Q: What does r²SCAN give for the (101) surface plane of PrPt in Pnma, #62?
A: The work function is 2.41 eV.

Task: estimate the r²SCAN result for the (10-11) surface plane of Ge3Te5 in P-3m1, #164.
Answer: work function 4.73 eV

Task: estimate the r²SCAN result for the (10-11) surface plane of NbRh3 in P63/mmc, #194.
Answer: work function 4.73 eV

Q: What does r²SCAN give for the (101) surface plane of Ni5Be6 in Immm, #71 (NSP calculation)?
A: The work function is 4.49 eV.

Q: What does r²SCAN give for the (001) surface plane of vanadium dioxide(B)?
A: The work function is 5.07 eV.
In the lab, VO2 (P21/c) shows a work function of 4.81 eV.

Task: estimate the r²SCAN result for the (101) surface plane of La3Si2O in C2/c, #15.
Answer: work function 2.95 eV

Task: estimate the r²SCAN result for the (001) surface plane of Ta9Au2 in I4/mmm, #139.
Answer: work function 4.86 eV

Task: estimate the r²SCAN result for the (0001) surface plane of TiNbO3 in R-3, #148.
Answer: work function 3.77 eV

Task: estimate the r²SCAN result for the (02-21) surface plane of Ti6N7 in R-3, #148.
Answer: work function 3.50 eV

Q: What does r²SCAN give for the (001) surface plane of MnOs2 in P2/m, #10?
A: The work function is 5.31 eV.

Task: estimate the r²SCAN result for the (211) surface plane of Ca2Cu2Ga in Immm, #71.
Answer: work function 3.22 eV

Q: What does r²SCAN+rVV10 give for the (10-1) surface plane of CuNiPtTe3 in C2/m, #12 (NSP calculation)?
A: The work function is 4.74 eV.

Q: What does r²SCAN give for the (311) surface plane of Hf2ReIr in P4/mmm, #123?
A: The work function is 3.72 eV.

Q: What does r²SCAN give for the (10-10) surface plane of Mn2Ni3Si in P63/mmc, #194?
A: The work function is 4.34 eV.

Task: estimate the r²SCAN result for the (010) surface plane of Ti7Tl2Ga2B8 in Pmn21, #31.
Answer: work function 4.43 eV

Q: What does GGA-PBEsol give for the (10-1) surface of CoNiSi2 in P21 (no spin)?
A: The work function is 4.83 eV.